DFT results

compound; space group; functional; result; lab value
NbKS2; P-6m2; DFT-HSE06; theoretical min. direct gap 1.64 eV; -
Ga3In2YO9; P63cm; DFT-r2SCAN; net magnetic moment μ 0.00 μ_B/atom; -
WInBiO6; Pna21; DFT-r2SCAN; heat of formation -1.94 eV/atom; -
Ir5V2Ta3Ge5; I-4m2; DFT-r2SCAN; mean atomic volume 17.2 Å³ per atom; -
HfSeS; R3m; HSE06+D3; net magnetic moment μ 0.00 μ_B/atom; -
MgBeS2; P41212; DFT-HSE06; phonon thermal conductivity in the direction of highest conductivity at 300 K from HSE06 Boltzmann transport calculations 16.84 W m-1 K-1; -
Nb2MgO4; Pmma; r²SCAN+rVV10; theoretical Kane energy EP of the lowest direct interband transition 1.30 eV; -
Ni3Hg2TeO8; P2/c; Boltzmann equation in r²SCAN+U; "proportion of κ_lat carried by intermode tunnelling at 300 K calculated with r2SCAN+U 3 %; mean relative phonon linewidth at 300 K (r2SCAN+U) 1.3 %"; -
Ba4Pb3Ti4Nb4O24; P-42m; DFT-r2SCAN; net magnetic moment μ 0.00 μ_B/atom; -
HfO2; Pbcn; DFT-HSE06; theoretical E_gap 6.42 eV; HfO2 (monoclinic, P21/c): band gap 5.8 eV
Th2CaO5; P21/c; r²SCAN with independent particles and HSE06's gap, at 589 nm; "Δn at 589 nm (for hν < direct Eg) 0.037; real part of the refractive index at 589 nm (provided the direct gap exceeds the photon energy) 2.04"; -
BePO2N; Cc; DFT-r2SCAN; heat of formation -2.08 eV/atom; -